{"formula": "ordered Cd₀.₂₅Hg₀.₅Zn₀.₂₅S", "sg": "#156", "xc": "r2SCAN", "ρ [g/cm^3]": 6.066, "mean NN distance [Å]": 2.471, "a [Å]": 4.073, "lattice constant c [Å]": 13.47, "average distance from the Cd site to its 4 nearest neighbors [Å]": 2.530}
{"formula": "FrRuCl₄F₂", "sg": "#2", "xc": "PBEsol", "remark": "not the ground state", "ρ [g/cm^3]": 4.070, "mean NN distance [Å]": 2.242, "lattice constant c [Å]": 6.249, "⟨d_NN⟩ for F [Å]": 1.885, "⟨d_NN⟩ for Cl [Å]": 2.286}
{"formula": "ScAsSe3", "sg": "P21/m", "xc": "HSE06", "ρ [g/cm^3]": 4.770, "mean NN distance [Å]": 2.633, "a [Å]": 6.812, "cell length b [Å]": 3.815, "lattice constant c [Å]": 9.822, "∠(a, c) of the conventional cell [°]": 103.3}
{"formula": "Hf₂Nb₂CN₃", "sg": "#47", "xc": "PBEsol", "ρ [g/cm^3]": 11.18, "mean NN distance [Å]": 2.205, "a [Å]": 3.145, "cell length b [Å]": 4.468, "lattice constant c [Å]": 6.310, "average distance from the Nb site to its 6 nearest neighbors [Å]": 2.231}
{"formula": "B1 TiC", "case": "-1.5% [001] uniaxial strain", "measured": "unstrained TiC (Fm-3m): density = 4.95 g/cm³ (theoretical (fully dense))", "xc": "r2SCAN", "ρ [g/cm^3]": 4.950, "mean NN distance [Å]": 2.131, "shortest C nearest-neighbour distance [Å]": 2.131, "first-shell C bond distance (max.) [Å]": 2.171, "strain averaged over the two transverse directions [%]": 0.314}
{"formula": "ordered Rb₀.₅K₀.₅AsF₄", "sg": "#5", "xc": "PBEsol", "ρ [g/cm^3]": 3.258, "mean NN distance [Å]": 2.004, "a [Å]": 12.30, "cell length b [Å]": 4.623, "∠(a, c) of the conventional cell [°]": 105.3, "average distance from K to its 8 nearest neighbors [Å]": 2.838}
{"formula": "Sn₂Se₂S", "sg": "#6", "xc": "r2SCAN+rVV10", "ρ [g/cm^3]": 5.663, "mean NN distance [Å]": 2.715, "a [Å]": 6.839, "cell length b [Å]": 3.947, "lattice constant c [Å]": 9.552, "∠(a, c) of the conventional cell [°]": 103.6}
{"formula": "Mg2Ni3PdAl2", "sg": "I4mm", "xc": "r2SCAN", "ρ [g/cm^3]": 5.989, "mean NN distance [Å]": 2.524, "a [Å]": 4.114, "lattice constant c [Å]": 12.62, "average distance from Ni to its 13 nearest neighbors [Å]": 2.701, "average distance from Pd to its 13 nearest neighbors [Å]": 2.736}
{"formula": "HfSnS₄", "sg": "#164", "xc": "r2SCAN+D3(BJ)", "ρ [g/cm^3]": 5.217, "mean NN distance [Å]": 2.551, "a [Å]": 3.639, "lattice constant c [Å]": 11.81, "average distance from the Sn site to its 6 nearest neighbors [Å]": 2.563}
{"formula": "In", "sg": "#63", "measured": "In (face-centred tetragonal, I4/mmm): density = 7.3 g/cm³ (293 K)", "xc": "r2SCAN", "ρ [g/cm^3]": 7.177, "mean NN distance [Å]": 3.268, "a [Å]": 3.478, "cell length b [Å]": 5.534, "lattice constant c [Å]": 5.520, "minimum In–neighbor distance d_min [Å]": 3.268}
{"formula": "B6PAs3Sb2", "sg": "P3m1", "xc": "r2SCAN", "ρ [g/cm^3]": 5.284, "mean NN distance [Å]": 2.079, "a [Å]": 3.451, "lattice constant c [Å]": 17.19, "average distance from the B site to its 4 nearest neighbors [Å]": 2.127}
{"formula": "Cd₂ZnSTe₂", "sg": "#119", "xc": "r2SCAN", "ρ [g/cm^3]": 5.410, "mean NN distance [Å]": 2.617, "a [Å]": 4.374, "lattice constant c [Å]": 18.52, "average distance from the Zn site to its 4 nearest neighbors [Å]": 2.650}
{"formula": "Ag₃Al", "sg": "#166", "measured": "Ag3Al (Mn type (cP20), P4332): density = 8.7 g/cm³", "xc": "r2SCAN", "ρ [g/cm^3]": 8.656, "mean NN distance [Å]": 2.803, "a [Å]": 2.909, "lattice constant c [Å]": 27.54, "average distance from the Ag site to its 12 nearest neighbors [Å]": 2.889}
{"formula": "ordered Sc₀.₅Ga₀.₂₅Al₀.₂₅N", "sg": "#82", "xc": "PBEsol", "ρ [g/cm^3]": 4.025, "mean NN distance [Å]": 1.962, "a [Å]": 4.681, "lattice constant c [Å]": 9.139, "average distance from the Sc site to its 4 nearest neighbors [Å]": 2.086}
{"formula": "Cu3Al3SeS5", "sg": "P31m", "xc": "r2SCAN", "ρ [g/cm^3]": 3.715, "mean NN distance [Å]": 2.238, "a [Å]": 6.523, "lattice constant c [Å]": 6.198, "average distance from Se to its 4 nearest neighbors [Å]": 2.366, "average distance from S to its 4 nearest neighbors [Å]": 2.306}
{"formula": "Ta₄ZrNbC₂N₄", "sg": "#8", "xc": "r2SCAN", "ρ [g/cm^3]": 11.41, "mean NN distance [Å]": 2.098, "a [Å]": 10.45, "cell length b [Å]": 5.920, "lattice constant c [Å]": 5.341, "∠(a, c) of the conventional cell [°]": 119.5}
{"formula": "Sr₂Sn₃O₈", "sg": "#12", "xc": "r2SCAN", "ρ [g/cm^3]": 5.636, "mean NN distance [Å]": 2.122, "a [Å]": 11.93, "cell length b [Å]": 6.432, "lattice constant c [Å]": 5.405, "∠(a, c) of the conventional cell [°]": 110.4}
{"formula": "Au₄BP", "sg": "#123", "xc": "r2SCAN", "ρ [g/cm^3]": 13.72, "mean NN distance [Å]": 2.471, "a [Å]": 4.014, "lattice constant c [Å]": 6.232, "average distance from the Au site to its 10 nearest neighbors [Å]": 2.776}
{"formula": "FrNa2AsO4", "sg": "I-42m", "xc": "r2SCAN", "ρ [g/cm^3]": 4.883, "mean NN distance [Å]": 2.041, "a [Å]": 5.922, "lattice constant c [Å]": 7.911}
{"formula": "Ti2Ru3Bi2", "sg": "R3m", "xc": "HSE06", "ρ [g/cm^3]": 11.11, "mean NN distance [Å]": 2.676, "a [Å]": 4.436, "lattice constant c [Å]": 21.49, "average first-shell bond length around the Bi site [Å]": 2.930}
{"formula": "Ba3Bi2", "sg": "P-3m1", "xc": "PBEsol", "ρ [g/cm^3]": 6.168, "mean NN distance [Å]": 3.545, "a [Å]": 5.935, "lattice constant c [Å]": 7.323, "average first-shell bond length around the Ba site [Å]": 3.941}
{"formula": "CdAlBiSe", "sg": "R3m", "xc": "r2SCAN", "ρ [g/cm^3]": 5.836, "mean NN distance [Å]": 2.576, "a [Å]": 4.429, "lattice constant c [Å]": 21.48, "average distance from the Bi site to its 4 nearest neighbors [Å]": 2.751}
{"formula": "GdLuCo₂Si₂", "sg": "#74", "xc": "PBEsol", "ρ [g/cm^3]": 8.518, "mean NN distance [Å]": 2.491, "a [Å]": 5.465, "cell length b [Å]": 5.468, "lattice constant c [Å]": 13.21, "average distance from Gd to its 18 nearest neighbors [Å]": 3.309}
{"formula": "YBiCu₂O₄", "sg": "#164", "case": "1:1 superlattice", "xc": "HSE06", "ρ [g/cm^3]": 6.259, "mean NN distance [Å]": 1.951, "a [Å]": 3.597, "lattice constant c [Å]": 11.57, "average distance from Y to its 6 nearest neighbors [Å]": 2.302, "average distance from Bi to its 6 nearest neighbors [Å]": 2.372}
{"formula": "ordered W₀.₅Mo₀.₅Te₀.₅SSe₀.₅", "sg": "#6", "xc": "r2SCAN+rVV10", "ρ [g/cm^3]": 7.321, "mean NN distance [Å]": 2.476, "a [Å]": 5.675, "cell length b [Å]": 3.293, "lattice constant c [Å]": 13.51, "∠(a, c) of the conventional cell [°]": 98.53}
{"formula": "CrAu₃", "sg": "#221", "xc": "r2SCAN", "remark": "not the ground state", "ρ [g/cm^3]": 15.56, "mean NN distance [Å]": 2.895, "a [Å]": 4.094, "average distance from the Au site to its 12 nearest neighbors [Å]": 2.895}
{"formula": "BaSr7Ge16", "sg": "Pm", "xc": "PBEsol", "ρ [g/cm^3]": 5.036, "mean NN distance [Å]": 2.784, "a [Å]": 8.748, "cell length b [Å]": 6.517, "lattice constant c [Å]": 11.06, "∠(a, c) of the conventional cell [°]": 90.19}
{"formula": "LaAu4In", "sg": "F-43m", "xc": "r2SCAN", "ρ [g/cm^3]": 13.57, "mean NN distance [Å]": 2.980, "a [Å]": 7.989, "average distance from Au to its 6 nearest neighbors [Å]": 2.825}
{"formula": "GeN₃Cl", "sg": "#11", "xc": "PBEsol", "ρ [g/cm^3]": 2.974, "mean NN distance [Å]": 1.624, "a [Å]": 5.724, "cell length b [Å]": 3.612, "lattice constant c [Å]": 8.138, "∠(a, c) of the conventional cell [°]": 94.93}
{"formula": "CdCuGe2P4", "sg": "I-4", "xc": "r2SCAN", "ρ [g/cm^3]": 4.516, "mean NN distance [Å]": 2.325, "a [Å]": 5.525, "lattice constant c [Å]": 10.72, "average distance from the Cu site to its 4 nearest neighbors [Å]": 2.278}
{"formula": "Cd₂BeS₂Te", "sg": "#156", "xc": "r2SCAN", "ρ [g/cm^3]": 4.781, "mean NN distance [Å]": 2.455, "a [Å]": 4.060, "lattice constant c [Å]": 10.35, "average distance from the Be site to its 4 nearest neighbors [Å]": 2.408}
{"formula": "AgZr2Au3", "sg": "P4/mmm", "xc": "PBEsol", "ρ [g/cm^3]": 13.23, "mean NN distance [Å]": 2.867, "a [Å]": 3.239, "lattice constant c [Å]": 10.55, "average distance from the Ag site to its 12 nearest neighbors [Å]": 2.964}